Relaxed structures from a DFT study of Ga on As's site at the As core of the Lomer edge dislocation in GaAs (F-43m)

They can include metastable forms and reference structures, such as a clean host or a free molecule. Learned potentials proposed many of the starting structures, and made any amorphous part.

The defect in the dipole's cell (As279Ga281, charge -1, net moment 0.4 μB), relaxed in r2SCAN:
560
Lattice="19.9079 -20.1493 -2.0116 19.9108 20.1493 1.9971 0 0 16.0337" pbc="T T T"
Ga 19.955 -18.002 -0.009
As 22.048 -16.564 -0.01
As 18.082 -16.503 -0.009
Ga 24.444 -12.282 -0.011
Ga 20.452 -12.246 -0.01
Ga 16.55 -12.144 -0.009
Ga 12.633 -11.983 -0.007
As 26.513 -10.884 -0.013
As 18.535 -10.755 -0.009
As 22.461 -10.811 -0.011
As 10.616 -10.675 -0.005
As 14.64 -10.68 -0.008
Ga 8.628 -6.677 -0.003
Ga 12.597 -6.678 -0.008
Ga 16.497 -6.565 -0.009
Ga 20.362 -6.476 -0.009
Ga 24.372 -6.452 -0.012
Ga 28.532 -6.322 -0.008
Ga 32.524 -6.314 -0.016
As 10.615 -5.366 -0.004
As 6.726 -5.226 -0.002
As 14.502 -5.226 -0.007
As 18.348 -5.037 -0.008
As 22.298 -5.026 -0.01
As 26.334 -4.987 -0.011
As 34.722 -4.987 -0.014
Ga 30.525 -4.896 -0.009
Ga 9.394 -1.241 -0.004
Ga 11.827 -1.244 -0.004
Ga 5.552 -0.821 -0.002
Ga 15.672 -0.821 -0.006
Ga 1.543 -0.739 -0.001
Ga 19.686 -0.739 -0.008
Ga 23.722 -0.698 -0.01
Ga 37.329 -0.697 -0.015
Ga 27.792 -0.641 -0.01
Ga 33.261 -0.643 -0.014
Ga 30.527 -3.411 1.909
As 19.559 -19.4 1.996
Ga 18.3 -15.092 1.995
Ga 22.265 -15.141 1.994
As 20.335 -13.669 1.994
As 24.35 -13.739 1.993
As 16.477 -13.52 1.996
Ga 18.538 -9.362 1.996
Ga 22.469 -9.362 1.994
Ga 26.513 -9.4 2.004
Ga 30.528 -9.379 1.992
Ga 10.615 -9.334 1.999
Ga 14.632 -9.335 1.996
As 8.606 -8.018 2.002
As 12.626 -8.019 1.997
As 16.581 -7.934 1.996
As 20.474 -7.902 1.994
As 24.47 -7.929 1.989
As 28.491 -7.89 1.978
Ga 10.609 -4.035 2
Ga 6.839 -3.864 2.003
Ga 14.384 -3.865 1.997
Ga 18.158 -3.624 1.996
Ga 22.125 -3.593 1.993
Ga 26.216 -3.515 1.976
Ga 34.833 -3.515 1.974
As 8.788 -2.517 1.999
As 12.436 -2.519 2.002
As 5.119 -2.213 2.002
As 16.107 -2.213 1.999
As 20.041 -2.144 1.997
As 24.044 -2.114 1.995
As 37.004 -2.114 1.989
As 28.194 -2.01 2.007
As 32.857 -2.008 2.005
Ga 8.188 1.911 2
Ga 13.036 1.909 2.001
Ga 4.059 2.1 2.002
Ga 17.169 2.098 1.999
Ga 21.185 2.146 1.997
Ga 25.117 2.209 1.994
Ga 35.937 2.21 1.987
Ga 28.798 2.666 1.989
Ga 32.258 2.668 1.988
As 10.615 3.108 2
As 6.245 3.467 2
As 14.984 3.462 2.002
As 19.091 3.582 2
As 23.06 3.644 1.998
As 26.774 3.926 1.994
As 34.281 3.928 1.99
As 30.527 4.272 1.991
Ga 8.607 7.73 2
Ga 12.627 7.73 2
Ga 16.697 7.864 2
Ga 20.691 7.9 1.999
Ga 24.592 8.004 1.996
Ga 28.51 8.166 1.993
As 10.617 9.25 1.999
As 14.63 9.263 1.999
As 18.681 9.334 2
As 22.607 9.392 1.997
As 26.503 9.469 1.996
Ga 24.642 13.583 1.997
Ga 16.774 13.693 1.998
Ga 20.779 13.673 1.998
As 18.843 15.123 1.997
As 22.792 15.111 1.996
Ga 19.953 -18.003 4
As 22.046 -16.565 3.998
As 18.082 -16.502 4.002
Ga 24.437 -12.29 4.002
Ga 20.45 -12.246 3.998
Ga 16.55 -12.144 4
Ga 12.633 -11.982 4.001
As 26.507 -10.898 4.002
As 18.535 -10.755 4
As 22.46 -10.812 3.997
As 10.616 -10.674 4.003
As 14.639 -10.679 4
Ga 8.625 -6.676 4.006
Ga 12.6 -6.677 4.001
Ga 16.505 -6.565 4
Ga 20.379 -6.476 3.998
Ga 24.396 -6.468 3.992
Ga 28.493 -6.386 3.98
Ga 32.559 -6.389 3.979
As 10.615 -5.367 4.003
As 6.721 -5.226 4.006
As 14.507 -5.226 4.002
As 18.36 -5.038 4
As 22.325 -5.028 3.996
As 26.366 -4.976 3.987
As 34.683 -4.978 3.984
As 30.525 -4.845 3.994
Ga 9.394 -1.241 4.005
Ga 11.827 -1.244 4.004
Ga 5.551 -0.821 4.006
Ga 15.673 -0.821 4.003
Ga 1.541 -0.74 4.007
Ga 19.688 -0.74 4.001
Ga 23.725 -0.699 3.997
Ga 37.326 -0.699 3.991
Ga 27.783 -0.622 3.984
Ga 33.271 -0.622 3.982
As 7.749 0.527 4.003
As 13.477 0.524 4.006
As 3.679 0.697 4.006
As 17.55 0.694 4.003
As 21.58 0.748 4.002
As 25.603 0.836 4.006
As 35.451 0.839 4
As 29.283 1.331 3.997
As 31.775 1.333 3.995
Ga 10.616 4.641 4.005
Ga 6.41 4.912 4.004
Ga 14.82 4.909 4.005
Ga 18.875 5.005 4.003
Ga 22.843 5.055 4.002
Ga 26.681 5.298 3.997
Ga 34.374 5.299 3.994
Ga 30.527 5.569 3.995
As 8.584 6.215 4.003
As 12.649 6.214 4.003
As 16.79 6.405 4.004
As 20.807 6.476 4.003
As 24.666 6.628 4
As 28.518 6.834 3.997
As 32.536 6.834 3.995
Ga 14.625 10.751 4.015
Ga 18.674 10.784 4.004
Ga 22.603 10.786 4.002
Ga 26.509 10.814 4
As 16.672 12.217 3.999
As 20.667 12.246 4.001
As 24.56 12.214 4.001
As 12.65 12.264 3.984
Ga 22.98 16.524 4.001
Ga 19.016 16.557 4
As 21.099 18.005 4
As 19.55 -19.403 6.003
Ga 18.302 -15.088 6.003
Ga 22.262 -15.144 6.004
As 20.336 -13.668 6.003
As 24.346 -13.745 6.004
As 16.477 -13.519 6.005
Ga 18.54 -9.361 6.003
Ga 22.468 -9.366 6.001
Ga 26.511 -9.398 6
Ga 10.615 -9.333 6.007
Ga 14.632 -9.334 6.004
As 8.605 -8.018 6.01
As 12.626 -8.018 6.005
As 16.583 -7.934 6.004
As 20.477 -7.901 6.003
As 24.472 -7.93 6
As 28.513 -7.882 5.994
Ga 10.609 -4.036 6.007
Ga 6.836 -3.864 6.012
Ga 14.387 -3.864 6.005
Ga 18.165 -3.626 6.004
Ga 22.141 -3.597 6.001
Ga 26.236 -3.53 5.993
Ga 34.816 -3.53 5.991
Ga 30.526 -3.397 5.997
As 8.787 -2.518 6.007
As 12.437 -2.52 6.01
As 5.114 -2.215 6.01
As 16.112 -2.214 6.006
As 20.052 -2.147 6.004
As 24.065 -2.118 6.001
As 36.985 -2.118 5.995
As 28.223 -2.021 5.993
As 32.828 -2.022 5.99
Ga 8.187 1.91 6.008
Ga 13.038 1.908 6.01
Ga 4.058 2.099 6.011
Ga 17.172 2.097 6.008
Ga 21.188 2.145 6.006
Ga 25.118 2.211 6.009
Ga 35.937 2.213 6.002
Ga 28.796 2.671 5.997
Ga 32.259 2.673 5.995
As 10.615 3.106 6.008
As 6.244 3.465 6.008
As 14.986 3.461 6.01
As 19.093 3.581 6.008
As 23.061 3.644 6.009
As 26.772 3.929 6.003
As 34.282 3.931 6
As 30.527 4.274 6.002
Ga 8.606 7.721 6.01
Ga 12.627 7.722 6.01
Ga 16.704 7.856 6.012
Ga 20.692 7.9 6.007
Ga 24.593 8.004 6.005
Ga 28.51 8.167 6.001
As 10.617 9.242 6.003
As 14.635 9.25 6.012
As 18.682 9.333 6.007
As 22.607 9.392 6.006
As 26.504 9.47 6.004
Ga 24.635 13.584 6.005
Ga 16.747 13.681 6.001
Ga 20.762 13.672 6.005
As 18.817 15.121 6.003
As 22.78 15.11 6.004
Ga 19.951 -18.005 8.007
As 22.044 -16.569 8.006
As 18.082 -16.502 8.004
Ga 24.439 -12.287 8.006
Ga 20.45 -12.247 8.007
Ga 16.55 -12.144 8.009
Ga 12.633 -11.981 8.011
As 26.513 -10.89 8.005
As 18.535 -10.755 8.008
As 22.46 -10.812 8.006
As 10.616 -10.674 8.012
As 14.64 -10.679 8.009
Ga 8.625 -6.676 8.014
Ga 12.6 -6.677 8.009
Ga 16.506 -6.564 8.008
Ga 20.381 -6.477 8.007
Ga 24.394 -6.471 8.006
Ga 28.479 -6.394 8.004
Ga 32.574 -6.393 8.004
As 10.615 -5.367 8.012
As 6.721 -5.226 8.015
As 14.507 -5.226 8.01
As 18.362 -5.038 8.009
As 22.327 -5.028 8.008
As 26.367 -4.978 8.006
As 34.686 -4.979 8.004
As 30.526 -4.866 8.005
Ga 9.393 -1.242 8.013
Ga 11.828 -1.244 8.012
Ga 5.548 -0.822 8.014
Ga 15.677 -0.823 8.01
Ga 1.534 -0.743 8.015
Ga 19.696 -0.743 8.009
Ga 23.738 -0.704 8.007
Ga 37.315 -0.703 8.002
Ga 27.824 -0.64 8.006
Ga 33.229 -0.64 8.003
As 7.747 0.525 8.011
As 13.479 0.522 8.014
As 3.674 0.695 8.014
As 17.555 0.692 8.011
As 21.59 0.745 8.009
As 25.623 0.822 8.008
As 35.43 0.824 8.001
As 29.283 1.337 8.005
As 31.773 1.339 8.004
Ga 10.616 4.635 8.014
Ga 6.408 4.909 8.013
Ga 14.822 4.906 8.014
Ga 18.878 5.002 8.013
Ga 22.841 5.058 8.01
Ga 26.682 5.3 8.007
Ga 34.372 5.302 8.003
Ga 30.527 5.573 8.005
As 8.584 6.21 8.012
As 12.649 6.209 8.012
As 16.793 6.401 8.015
As 20.806 6.477 8.012
As 24.666 6.628 8.009
As 28.518 6.837 8.006
As 32.536 6.837 8.003
Ga 10.619 10.745 8.009
Ga 14.632 10.75 8.01
Ga 18.674 10.781 8.011
Ga 22.602 10.786 8.01
Ga 26.508 10.815 8.008
As 16.671 12.218 8.008
As 20.664 12.246 8.01
As 24.558 12.214 8.009
As 12.631 12.267 8.007
Ga 22.973 16.523 8.009
Ga 19.002 16.552 8.007
As 21.088 18.002 8.007
As 19.558 -19.401 10.012
Ga 18.299 -15.093 10.011
Ga 22.262 -15.145 10.009
As 20.334 -13.67 10.01
As 24.347 -13.745 10.007
As 16.476 -13.52 10.013
Ga 18.54 -9.361 10.012
Ga 22.468 -9.366 10.011
Ga 26.511 -9.399 10.011
Ga 10.615 -9.333 10.016
Ga 14.633 -9.334 10.013
As 8.605 -8.018 10.019
As 12.626 -8.018 10.014
As 16.583 -7.934 10.013
As 20.478 -7.901 10.012
As 24.473 -7.93 10.013
As 28.512 -7.882 10.014
Ga 10.609 -4.036 10.016
Ga 6.836 -3.864 10.02
Ga 14.387 -3.864 10.013
Ga 18.166 -3.626 10.013
Ga 22.141 -3.597 10.014
Ga 26.237 -3.529 10.018
Ga 34.817 -3.53 10.016
Ga 30.528 -3.399 10.015
As 8.787 -2.518 10.016
As 12.437 -2.52 10.018
As 5.114 -2.215 10.018
As 16.112 -2.214 10.015
As 20.052 -2.147 10.014
As 24.065 -2.118 10.014
As 36.986 -2.118 10.008
As 28.224 -2.022 10.019
As 32.829 -2.022 10.017
Ga 8.187 1.908 10.016
Ga 13.038 1.906 10.017
Ga 4.057 2.098 10.018
Ga 17.172 2.095 10.014
Ga 21.189 2.143 10.012
Ga 25.118 2.21 10.008
Ga 35.937 2.213 10
Ga 28.796 2.671 10.014
Ga 32.259 2.672 10.013
As 10.615 3.103 10.017
As 6.244 3.463 10.016
As 14.986 3.458 10.018
As 19.095 3.578 10.015
As 23.061 3.644 10.011
As 26.772 3.929 10.01
As 34.282 3.93 10.006
As 30.526 4.274 10.008
Ga 8.605 7.718 10.016
Ga 12.63 7.717 10.016
Ga 16.702 7.86 10.017
Ga 20.691 7.899 10.016
Ga 24.592 8.004 10.013
Ga 28.51 8.168 10.011
As 10.618 9.239 10.016
As 14.629 9.258 10.016
As 18.681 9.334 10.016
As 22.606 9.392 10.014
As 26.503 9.47 10.013
Ga 24.634 13.584 10.014
Ga 16.75 13.677 10.015
Ga 20.761 13.671 10.014
As 18.815 15.121 10.014
As 22.778 15.11 10.013
Ga 19.955 -18.002 12.016
As 22.048 -16.564 12.015
As 18.082 -16.503 12.016
Ga 24.436 -12.291 12.01
Ga 20.449 -12.248 12.015
Ga 16.55 -12.145 12.017
Ga 12.633 -11.983 12.018
As 26.506 -10.899 12.008
As 18.534 -10.756 12.016
As 22.459 -10.813 12.015
As 10.616 -10.675 12.02
As 14.639 -10.68 12.016
Ga 8.625 -6.676 12.023
Ga 12.6 -6.677 12.018
Ga 16.505 -6.564 12.017
Ga 20.379 -6.476 12.017
Ga 24.396 -6.468 12.021
Ga 28.495 -6.388 12.03
Ga 32.558 -6.388 12.028
As 10.615 -5.367 12.021
As 6.721 -5.226 12.023
As 14.507 -5.226 12.018
As 18.36 -5.038 12.018
As 22.325 -5.027 12.018
As 26.367 -4.977 12.024
As 34.684 -4.978 12.023
As 30.526 -4.846 12.019
Ga 9.394 -1.241 12.021
Ga 11.827 -1.244 12.021
Ga 5.551 -0.822 12.022
Ga 15.673 -0.822 12.019
Ga 1.541 -0.74 12.023
Ga 19.689 -0.741 12.017
Ga 23.726 -0.7 12.018
Ga 37.326 -0.699 12.013
Ga 27.784 -0.623 12.026
Ga 33.273 -0.622 12.025
As 7.748 0.526 12.021
As 13.478 0.523 12.023
As 3.679 0.696 12.023
As 17.55 0.694 12.019
As 21.582 0.747 12.017
As 25.603 0.837 12.009
As 35.451 0.84 12.003
As 29.283 1.331 12.014
As 31.774 1.332 12.013
Ga 10.616 4.635 12.02
Ga 6.408 4.909 12.02
Ga 14.823 4.905 12.021
Ga 18.878 5.002 12.018
Ga 22.844 5.054 12.017
Ga 26.681 5.297 12.015
Ga 34.373 5.299 12.012
Ga 30.527 5.569 12.014
As 8.584 6.209 12.02
As 12.649 6.208 12.02
As 16.793 6.401 12.019
As 20.808 6.475 12.019
As 24.667 6.627 12.017
As 28.518 6.834 12.014
As 32.536 6.834 12.011
Ga 10.618 10.744 12.022
Ga 14.633 10.749 12.021
Ga 18.674 10.78 12.021
Ga 22.602 10.786 12.019
Ga 26.508 10.815 12.017
As 16.671 12.218 12.022
As 20.664 12.246 12.019
As 24.558 12.214 12.018
As 12.631 12.267 12.024
Ga 22.973 16.523 12.018
Ga 19.002 16.552 12.02
As 21.089 18.002 12.017
As 19.561 -19.399 14.021
Ga 18.301 -15.091 14.02
Ga 22.265 -15.141 14.019
As 20.336 -13.669 14.02
As 24.35 -13.74 14.019
As 16.477 -13.521 14.021
Ga 18.538 -9.362 14.02
Ga 22.469 -9.363 14.018
Ga 26.517 -9.398 14.004
Ga 30.525 -9.38 14.015
Ga 10.615 -9.334 14.024
Ga 14.632 -9.335 14.02
As 8.606 -8.018 14.027
As 12.626 -8.019 14.022
As 16.581 -7.934 14.021
As 20.474 -7.902 14.021
As 24.47 -7.93 14.023
As 28.494 -7.887 14.034
Ga 10.609 -4.035 14.025
Ga 6.839 -3.864 14.028
Ga 14.385 -3.865 14.022
Ga 18.158 -3.624 14.021
Ga 22.126 -3.592 14.022
Ga 26.219 -3.518 14.035
Ga 34.833 -3.515 14.032
As 8.788 -2.517 14.024
As 12.436 -2.519 14.027
As 5.119 -2.213 14.027
As 16.107 -2.213 14.023
As 20.041 -2.144 14.022
As 24.047 -2.114 14.02
As 37.004 -2.114 14.015
As 28.195 -2.009 14.004
As 32.855 -2.009 14.001
Ga 8.188 1.91 14.025
Ga 13.037 1.908 14.026
Ga 4.059 2.1 14.027
Ga 17.17 2.097 14.023
Ga 21.186 2.146 14.022
Ga 25.118 2.209 14.022
Ga 35.937 2.211 14.016
Ga 28.797 2.666 14.021
Ga 32.258 2.668 14.02
As 10.615 3.107 14.026
As 6.245 3.466 14.025
As 14.985 3.461 14.027
As 19.092 3.581 14.024
As 23.06 3.643 14.022
As 26.774 3.926 14.019
As 34.281 3.928 14.016
As 30.527 4.272 14.018
Ga 8.606 7.721 14.023
Ga 12.629 7.72 14.023
Ga 16.704 7.856 14.021
Ga 20.692 7.898 14.023
Ga 24.593 8.003 14.021
Ga 28.51 8.166 14.018
As 10.618 9.241 14.029
As 14.635 9.25 14.02
As 18.683 9.332 14.025
As 22.607 9.391 14.022
As 26.504 9.469 14.02
Ga 24.635 13.584 14.022
Ga 16.748 13.681 14.03
Ga 20.762 13.672 14.024
As 18.817 15.121 14.025
As 22.78 15.11 14.022
Ga 30.524 -3.412 14.107
As 7.749 0.528 16.029
As 13.477 0.524 16.032
As 3.68 0.697 16.031
As 17.548 0.695 16.028
As 21.578 0.749 16.026
As 25.607 0.829 16.025
As 35.445 0.831 16.018
As 29.282 1.324 16.021
As 31.775 1.326 16.021
Ga 10.616 4.641 16.029
Ga 6.41 4.913 16.029
Ga 14.82 4.909 16.03
Ga 18.875 5.005 16.028
Ga 22.842 5.055 16.027
Ga 26.681 5.297 16.023
Ga 34.374 5.299 16.019
Ga 30.527 5.57 16.021
As 8.584 6.215 16.031
As 12.649 6.214 16.03
As 16.79 6.405 16.03
As 20.806 6.476 16.028
As 24.666 6.627 16.025
As 28.517 6.834 16.023
As 32.536 6.834 16.02
Ga 14.627 10.751 16.018
Ga 18.675 10.783 16.028
Ga 22.604 10.786 16.026
Ga 26.509 10.814 16.025
As 16.674 12.217 16.032
As 20.667 12.246 16.028
As 24.56 12.214 16.026
As 12.65 12.261 16.044
Ga 22.98 16.524 16.026
Ga 19.016 16.556 16.028
As 21.099 18.005 16.025
